Calculated properties

## Mo2C (space group Pbcn), interstitial F, another low site, F next to 6 Mo and 5 C, 1.87 Å from the nearest ideal Mo site
RPBE on rescaled r2SCAN geometries results
remark: not checked against measurements
relative energy (above r2SCAN's most stable site, which has F next to 3 Mo and 1 C; without zero-point energy): 0.03 eV

## SiMe4 adsorbed on fluorinated bixbyite In2O3(111), with 3.4 bridging F per nm², coverage 0.56 per nm², intact
r2SCAN+rVV10 results
deformation energy of the surface: 0.04 eV
deformation energy of the adsorbate: 0.05 eV
interaction energy of the deformed adsorbate and surface: -0.80 eV
nonlocal dispersion term of the adsorption energy: -0.37 eV

## amorphous SiO2 between Mo(110) electrodes with 1.8 more O per nm², O atom (bonded to 2 Si at 1.64 to 1.66 Å with an angle of 123°; 2.8 Å from the defect's centre; 3.2 Å into the amorphous SiO2 from the electrode's outer plane) at N on O's site (1.5 Å outside the electrode's outer plane) in a stack
LAK ΔSCF on r2SCAN geometries results
remark: atoms' shifts narrowly missed their lab check; one small model of the interface; the stack has a lower, rebuilt form; the shift's zero is unsure by a few tenths of an eV
core-level O 1s binding-energy shift (relative to the mean line 3 to 5.5 Å from the metal in the amorphous SiO2 without the defect): -0.54 eV

## In-Ga-O in the amorphous phase (In:Ga at. ratio 1:1), In atom (bonded to 5 O; 3.36 Å from the defect) at an O vacancy with one H 4.3 Å away (charge -1; as H on metal; the missing O was bonded to 1 In and 2 Ga; the metals nearest to the vacant site are Ga at 1.6 Å, Ga at 1.7 Å, In at 1.8 Å, Ga at 2.7 Å and Ga at 4.2 Å)
r²SCAN results
remark: not checked against measurements; a learned potential made the glass; metals trap two of the electrons, and in HSE06 such forms are almost never as stable as charge +1; without the cell's charged background, about 0.2 eV higher per unit of positive charge; with the core hole its sign may differ
initial-state In 1s binding-energy shift (relative to its element's mean in the defect-free film): 0.39 eV
initial-state In 1s binding-energy shift (relative to the same atom without the defect): -0.12 eV

## nickel silicide Ni3Si (space group Pm-3m), L12 structure, in tension along [110], other stresses relaxed
r²SCAN results
stiffness of the softest long-wavelength acoustic wave (at 2.5% tensile strain): 76.7 GPa

## breaking of the Si–O bond of Si(OH)2–O by H3PO4 accompanied by H3O⁺ in aqueous solution, in the Si(OH)2O(SiH2O) ring representing strained SiO2, 3 further explicit waters, etchant at 1 mol/L, its parts already together, associative path
LC-ωPBE-D3(BJ)/SMD//B3LYP-D4 results
remark: this method missed its lab check
Gibbs energy of the reactant complex relative to the separated reactants (25 °C): 27.1 kJ/mol
Gibbs energy of the first transition state relative to the separated reactants (Si-O forms, 25 °C): 34.3 kJ/mol
Gibbs energy of the intermediate relative to the separated reactants (adduct, 25 °C): 6.6 kJ/mol
Gibbs energy of the second transition state relative to the separated reactants (Si-O breaks and H transfer, 25 °C): 3.2 kJ/mol
Gibbs energy of the product complex relative to the separated reactants (25 °C): -71.1 kJ/mol

## free-standing ZrO2 slab (parent phase: polar orthorhombic Pca21, orientation: (010), cation layers: 6), polar axis c, 2×1 cell, bare, doped with 1 Ge for Zr per 54 Å² cell, dopants in the outermost cation layer
r2SCAN+rVV10 results
remark: this method missed its lab check
segregation energy from the film's middle (negative if favorable): -0.467 eV per Ge

## the reaction HCOOH* → HCO* + OH* on Ru(0001) precovered with 3.1 Me-amd per nm², 1.59 nm² cell, Me-amd: N,N'-dimethylacetamidinate
optB88-vdW//rev-vdW-DF2 results
remark: the same calculation in rev-vdW-DF2 missed its lab check on clean surfaces' barriers
activation barrier from the adsorbed reactant: 0.53 eV